Task: estimate the TASK result for an O vacancy near the interface of SiO2 on Ge(001) (0.4 Å into the Ge from interface 2, at a site bonded to 2 Ge) (remark: one site in one model; one charge is only metastable; the same calculation in HSE06 missed its lab check).
Answer: ε(0/-1) − E_VBM, Ge 1.74 eV and ε(0/-2) − E_VBM, Ge 1.07 eV

Q: What does binary-encounter-Bethe (BEB) theory on G0W0 levels//ωB97X-D3(BJ) give for gaseous Mo(NtBu)Cl2 (name: (tert-butylimido)dichloromolybdenum) (remark: not checked against measurements)?
A: The total electron-impact ionization cross section at 10 eV is 0.197 Å², the total electron-impact ionization cross section at 12 eV is 0.918 Å², the total electron-impact ionization cross section at 15 eV is 3.92 Å², the total electron-impact ionization cross section at 20 eV is 9.86 Å², the total electron-impact ionization cross section at 30 eV is 18.0 Å² and the total electron-impact ionization cross section at 50 eV is 24.3 Å².

Q: What does RPBE//rev-vdW-DF2 give for Al(C2H5)(dmap) adsorbed on Al/Cu-terminated θ-CuAl2(101) (dmap: 1-dimethylamino-2-propoxide) (remark: the same calculation in rev-vdW-DF2 missed its lab check)?
A: The E_form (ref. Al(s), CH4(g), H2O(g), NH3(g), H2(g)) is 5.72 eV.

Q: What does HSE06 at r2SCAN's lattice give for Al replacing Y paired with Si replacing Y in C-type yttria (charge +1, C1 symmetry, local vibrational mode: the highest of 5, mainly a stretch of O-Si) (remark: its lab check passed, but had no case like this)?
A: The harmonic vibrational wavenumber is 839 1/cm.

Task: estimate the ωB97M-V/SMD//B3LYP-D4 result for the transition state in the aqueous cleavage of the Zn-O bond of Zn(OH)(H2O)2-OSn(OH)3 (a cluster model of an oxide of In, Ga, Zn or Sn, such as IGZO or ITO) by OH⁻ (3 further explicit waters, etchant at 1 mol/L, hydrolysis; at this point: Zn-O forms and Zn-O breaks).
Answer: Zn-O Wiberg bond order (bond to the leaving group) 0.04, IAO-derived charge of the zinc center 1.55 e, partial charge on the leaving oxygen from intrinsic atomic orbital analysis -0.93 e and Wiberg index for the partially formed Zn-O bond 0.10

Task: estimate the ωB97M-V/SMD//B3LYP-D4 result for the cleavage of the Si–N bond of the silicon nitride cluster model SiF3-NHSiH3 by H3PO4 in aqueous solution (2 extra explicit H2O, [etchant] = 1 M, associative pathway) (remark: this method missed its lab check; rough, as its top isn't a saddle; ωB97M-V's Si-N barriers are far below those from measured etch rates).
Answer: gas-phase electronic contribution to ΔG‡ at 25 °C 75.6 kJ/mol, continuum solvation component of the Gibbs free energy barrier at 25 °C -4.2 kJ/mol, zero-point vibrational energy (ZPVE) contribution to the Gibbs energy of activation at 25 °C -15.1 kJ/mol, thermal enthalpy contribution to ΔG‡ at 25 °C 6.2 kJ/mol and −TΔS contribution to ΔG‡ at 25 °C -15.2 kJ/mol

Q: What does a mean-field microkinetic model on r2SCAN+rVV10//rev-vdW-DF2 (worse than guessing on published processes) give for Rh thermal ALD process [RhCl(CO)2]2/H2 on Rh(100) (doses: 10 Pa for 2 s then 100 Pa for 10 s, with 5 s purges) (remark: this model missed its lab check; the model has no sink for the precursor's carbon, so any that stays limits growth; unlimited, CVD-like growth from an endless supply of gas)?
A: The net Rh gain per ALD cycle at a substrate temperature of 400 °C is 120 atoms/nm².

Task: estimate the r²SCAN result for an O atom (bonded to 2 Ga and 1 Zn at 1.86 to 1.97 Å) in amorphous gallium zinc oxide with an atomic Ga:Zn ratio of 1:1 (pristine, quenched model 8) (remark: such values missed their lab check; a learned potential made the glass).
Answer: electric quadrupole coupling constant C_Q of the O-17 nucleus 5.38 MHz and electric-field-gradient (EFG) asymmetry η 0.74

Task: estimate the RPBE on rescaled r2SCAN geometries result for interstitial carbon paired with off-centre substitutional fluorine on the iridium site in Ir (iridium) [Fm-3m] (supercell: 108 sites, separation: 1.33 Å, shared host neighbors: 3, Ir neighbors: 3 for C, 12 for F) (remark: not checked against measurements; may include binding to the vacancy beside F; the interaction reaches far, so further shells and periodic images may matter).
Answer: binding energy (positive for attraction) 1.032 eV

Task: estimate the rev-vdW-DF2 result for the reaction SiCl* → Cl* + Si* on Ni-terminated δ-Ni2Si(100) (axes b < a < c) precovered with 15.3 Si per nm² (cell cross-section 1.05 nm^2) (remark: not checked against measurements; the surface itself rearranges).
Answer: ΔE of reaction with adsorbates at infinite separation -0.03 eV

Q: What does r2SCAN+rVV10 give for the (10-10) surface of BN [P63/mmc] (layered hexagonal structure, 17.3 Å slab, cut between atomic planes 1.44 Å apart, with B and N outermost on both sides, reconstructed in a cell of 2.50 × 13.05 Å, for the B atom 0.17 Å below the outermost atom) (remark: the clean faces are a reconstruction, which may need heat to form; may depend on the slab's thickness; the slab may have begun to change phase, so it may depend on the thickness)?
A: The Bader effective charge Q is 2.26 e and the minimum B-N distance is 1.454 Å.

Task: estimate the PBEsol on HSE06 geometries result for C replacing O paired with S replacing O in α-quartz silica (charge +1, spin 1/2, about C1 symmetry, nucleus: Si with 3 O at 1.60 to 1.64 Å and 1 C at 1.86 Å, 1.86 Å from the atom with the most spin).
Answer: integrated spin magnetization in the atom's Voronoi volume 0.017 electrons

Task: estimate the G0W0@ωB97X-D3(BJ)//ωB97X-D3(BJ) result for gaseous Ni(EtCp)2 (name: bis(ethylcyclopentadienyl)nickel) (remark: not checked against measurements).
Answer: binding energy of occupied level 1, counted from the highest, with levels of like energy grouped 6.6 eV, binding energy of occupied level 2, counted from the highest, with levels of like energy grouped 8.4 eV, binding energy of occupied level 3, counted from the highest, with levels of like energy grouped 8.5 eV, binding energy of occupied level 4, counted from the highest, with levels of like energy grouped 8.8 eV, binding energy of occupied level 5, counted from the highest, with levels of like energy grouped 8.8 eV and binding energy of occupied level 6, counted from the highest, with levels of like energy grouped 9.3 eV

Task: estimate the r2SCAN ΔSCF on r2SCAN+rVV10 geometries result for an N atom (bonded to 3 C; one of 2 alike) of intact adsorbed 1,3-dimethylimidazol-2-ylidene on hydroxylated monoclinic ZrO2 (-111) facet with 4.5 μ-OH groups per nm² (adsorbed at a surface density of 0.75 × 10¹⁴ per cm²) (remark: its lab check passed, but had no case like this; a bond of the surface opens).
Answer: EB(N 1s) (adsorbate-free surface E_vac = 0, calibrated to one experimental line) 405.81 eV

Task: estimate the LAK on r2SCAN geometries result for an H atom (neighbours Zn at 1.66 Å (which has 3 O), Zn at 1.68 Å (3 O); nearest O at 2.70 and 2.72 Å) at an O vacancy holding two H (charge 0; as two H on metals; the missing O was bonded to 2 Ga and 1 Zn; nearest metals Ga at 1.8 Å, Zn at 2.0 Å, Ga at 2.8 Å, Zn at 3.2 Å and Zn at 3.3 Å) in amorphous Ga-Zn oxide (Ga:Zn = 1:5) (remark: such values missed their lab check, which had only other elements; a learned potential made the glass; includes a lasting rearrangement of the glass).
Answer: ²H quadrupolar coupling constant (C_Q) 0.059 MHz and electric-field-gradient (EFG) asymmetry η 0.49

Q: What does r²SCAN give for an O atom (bonded to 3 Ga; 3.16 Å from the defect) at interstitial H (charge -1; as H on metal; nearest metals Ga at 1.6 Å, Ga at 1.8 Å, Ga at 2.8 Å, Ga at 2.8 Å and Ga at 3.0 Å) in a-Ga2O3 (remark: not checked against measurements; a learned potential made the glass; usually not the lowest form at this charge; includes a lasting rearrangement of the glass; without the cell's charged background, about 0.2 eV higher per unit of positive charge; with the core hole its sign may differ)?
A: The initial-state ΔBE(O 1s) vs. the O mean in the defect-free film is -0.46 eV and the initial-state ΔBE(O 1s) vs. the same atom without the defect is 0.16 eV.

Q: What does r2SCAN+rVV10 give for an S atom (bonded to Si and Ti of the surface) of reacted SO2 (split into 2 × O (on Si and Ti) and S (on Si and Ti)) on clean C54-TiSi2(001) slab (adsorbed at a surface density of 0.64 × 10¹⁴ per cm²) (remark: the thin slab distorts; the surface is metastable, as it has a lower form; other products may be lower)?
A: The adsorbate–surface S–Si bond length is 2.24 Å, the adsorbate–surface S–Ti bond length is 2.29 Å and the vertical offset Δz from the highest non-H atom of the pre-adsorption surface is 1.9 Å.

Q: What does detailed balance with unit sticking on optB88-vdW//rev-vdW-DF2 give for HfF3(ads) on HfN(100) with Hf/N termination (remark: the same calculation in rev-vdW-DF2 missed its lab check on binding energies)?
A: The log10(kd/s⁻¹) for desorption at 200 °C is -21.6, the log10(kd/s⁻¹) for desorption at 300 °C is -14.8 and the log10(kd/s⁻¹) for desorption at 400 °C is -10.0.

Q: What does r2SCAN + T-matrix and Boltzmann transport give for Zn at an interstitial site in 4H-silicon carbide (4H polytype, neutral charge state, directionally averaged) (remark: this method missed its lab check)?
A: The lattice contribution to the thermal conductivity at 300 K with 1 × 10¹⁷ defects per cm³ is 426 W m⁻¹ K⁻¹, the phonon thermal conductivity at 300 K and a defect density of 1 × 10¹⁸ cm⁻³ is 408 W m⁻¹ K⁻¹, the lattice thermal conductivity (LTC) with 1 × 10^19 defects/cm^3 at T = 300 K is 318 W m⁻¹ K⁻¹ and the κL at 300 K with 1 × 10²⁰ defects/cm³ is 154 W m⁻¹ K⁻¹.

Q: What does r²SCAN give for P impurity at the fcc-Cu Σ13(320)[001] STGB (area per solute atom of 0.69 nm²) (remark: only its sign was checked against measurements)?
A: The solute-induced change in the work of separation per solute atom in the Rice-Wang model, solute staying where cleavage leaves it (negative = embrittling) is -0.57 eV and the change in work of separation per area, solute retained at the site exposed by cleavage is -0.13 J/m2.

Task: estimate the harmonic transition-state theory on rev-vdW-DF2 result for the reaction AlH(CH3)2* → AlH(CH3)* + CH3* on the Al/Ir termination of IrAl(110) precovered by CH3 at 7.8 per nm² (cell cross-section 1.02 nm^2) (remark: this method missed its lab check on clean surfaces' barriers; the surface itself rearranges; the layer rearranges into a higher form than its reference, and a lower one may exist; the saddle has no imaginary mode on a rigid slab).
Answer: log10 of the reverse reaction rate per site in s⁻¹ at unit coverages and 300 °C 1.1

Task: estimate the PBE0-D4//rev-vdW-DF2 result for solid Sn(C10H20NO3)(OtBu) (C10H20NO3 has SMILES CC(C)([O-])CN(CC[O-])CC(C)(C)[O-]) (P21/c molecular crystal with 8 formula units in the primitive unit cell) (remark: the same calculation in rev-vdW-DF2 missed its lab check on differences between like compounds).
Answer: static-lattice sublimation energy 114.4 kJ/mol, approximate solid-to-gas enthalpy change at 298 K (static energy change − 2RT) 109.4 kJ/mol and D4 dispersion correction to the static sublimation energy 106.8 kJ/mol

Task: estimate the rev-vdW-DF2//r2SCAN+rVV10 result for the reaction N-TaCl4* + N2H4 → N-TaCl3(NHNH2)* + HCl (co-reactant's ligand exchange; following N-H* + TaCl5 → N-TaCl4* + HCl; the grafted Ta is bonded to one N of the surface; one surface proton has also moved) on β-Si3N4(0001) with 6.0 NH2 and 6.0 NH per nm² (1.50 nm² cell) (remark: not checked against measurements; other bonds change too).
Answer: energy of the separated products relative to the separated reactants 1.06 eV, energy change on going from infinitely separated reactants to surface-bound products, before any desorb 0.17 eV and energy required to desorb the gaseous product 0.89 eV

Task: estimate the DD-PBE0 on HSE06 geometries result for Ti replacing Hf paired with Zr replacing Hf in polar orthorhombic hafnia [Pca2_1] (charge +1, spin 1/2, about C1 symmetry, nucleus: Hf with 7 O at 2.09 to 2.23 Å, 2.14 Å from the atom with the most spin) (remark: a lower, rearranged state exists; the electron may be partly the host's own).
Answer: integrated spin magnetization in the atom's Voronoi volume -0.008 electrons